DFT results

Compound, Symmetry, Case, Functional, Remark, Theoretical band gap [eV]
Ag4Sn, C2/m, -, r2SCAN meta-GGA, -, 0.00
gold copper gallium oxide (AuCuGa2O4), #187, at a pressure of 8 GPa, LDA+U, -, 0.39
lutetium scandium aluminum nitride (LuSc2AlN4), #160, -, DFT (PBEsol), doubtful: the gap is so narrow that the bands may be crossed or inverted, 0.04
K5H4F, #71, -, HLE17, -, 5.26
rubidium gold silicide (RbAu3Si), #160, +1.5% isotropic strain within the (11-20) plane, HSE06 hybrid DFT, -, 0.26
LaMn2Ge2N, #65, -2% isotropic strain within the (001) plane, r2SCAN meta-GGA, -, 0.00
lutetium tantalum sulfide (LuTaS4), #15, uniaxial strain ∥ [001]: +0.5%, r2SCAN meta-GGA, -, 0.77
Ta-Rh compound Ta3Rh5, #65, +1.6% isotropic strain within the (001) plane, r2SCAN meta-GGA, -, 0.00